Within DFT-PBEsol, MgSc2Te4 (Ama2, #40) is found to have a bulk modulus B of 18 GPa. hexaiodobenzene (P21/c, #14) (-0.75% equibiaxial strain in (001)) was studied in HSE06+D3, where its calculated energy band gap equals 2.09 eV. C4H5BrIN3 (P-1, #2) was studied in rVV10, where its G_VRH equals 5.91 GPa, its Hill-averaged Young's modulus equals 15.62 GPa and its Poisson's ratio (Voigt–Reuss–Hill average) equals 0.322. YSc2GaN4 (P1) (P1 order with 50% unlike pairs) was studied in TM (remark: doubtful: it includes the strain energy of another functional's geometry), where its energy relative to the Cm ordering with 54% unlike pairs equals 10.66 meV per atom. Within PET-MAD-S 1.6 (machine-learned potential), CsNaCd2Sb2 (P-3m1) (-1.5% uniaxial strain along [1-100]) is found to have a volume of 32.5 A^3/atom. Within hybrid DFT (HSE06), Al2B2PAs3 (Cm, #8) is found to have a calculated energy band gap of 1.20 eV. Within DFT-PBEsol, Cs2InH5 (P4/mmm, #123) is found to have a bulk modulus B of 17 GPa. YZnAl (Imm2) (on the lattice of YZnGa) was studied in hybrid DFT (HSE06), where its calculated energy band gap equals 0.00 eV.